Computed values

Compound	Space group	Method	Result
HfNb2Mo2	Cmcm	r²SCAN	Im ε_inter at ħω = 3 eV 19; Im ε_inter at ħω = 5 eV 16
Y8Sb3AsTe4	R-3m	r2SCAN+rVV10	Im ε_inter at ħω = 3 eV 7.3; Im ε_inter at ħω = 5 eV 10
Fe2MoSi	P4/mmm	r²SCAN	Im ε_inter at ħω = 3 eV 18; Im ε_inter at ħω = 5 eV 11
MgZr2TiN	P4/mmm	r²SCAN	Im ε_inter at ħω = 3 eV 15; Im ε_inter at ħω = 5 eV 5.9
Sr3Ir4Zn2	C2/m	r²SCAN	Im ε_inter at ħω = 0.5 eV 42; Im ε_inter at ħω = 0.75 eV 31; Im ε_inter at ħω = 1 eV 25; Im ε_inter at ħω = 1.25 eV 17; Im ε_inter at ħω = 1.5 eV 14; Im ε_inter at ħω = 2 eV 16
Lu5NiPb3	P6_3/mcm	r²SCAN	Im ε_inter at ħω = 0.5 eV 57; Im ε_inter at ħω = 0.75 eV 41; Im ε_inter at ħω = 1 eV 26; Im ε_inter at ħω = 1.25 eV 22; Im ε_inter at ħω = 1.5 eV 20; Im ε_inter at ħω = 2 eV 19
MgNb2Rh2	P4/mbm	r²SCAN	Im ε_inter at ħω = 3 eV 18; Im ε_inter at ħω = 5 eV 13
YIr3P2	C2/m	r²SCAN	Im ε_inter at ħω = 3 eV 16; Im ε_inter at ħω = 5 eV 11
Y3Ni3Si	C2/m	r²SCAN	Im ε_inter at ħω = 0.5 eV 65; Im ε_inter at ħω = 0.75 eV 46; Im ε_inter at ħω = 1 eV 32; Im ε_inter at ħω = 1.25 eV 26; Im ε_inter at ħω = 1.5 eV 24; Im ε_inter at ħω = 2 eV 17
DyAlGe	Cmcm	r²SCAN	Im ε_inter at ħω = 3 eV 18; Im ε_inter at ħω = 5 eV 10
VMo4Si3	I4/mcm	r²SCAN	Im ε_inter at ħω = 0.5 eV 103; Im ε_inter at ħω = 0.75 eV 83; Im ε_inter at ħω = 1 eV 50; Im ε_inter at ħω = 1.25 eV 44; Im ε_inter at ħω = 1.5 eV 35; Im ε_inter at ħω = 2 eV 24
Zr5AlSb3	P63/mcm	r²SCAN	Im ε_inter at ħω = 3 eV 14; Im ε_inter at ħω = 5 eV 12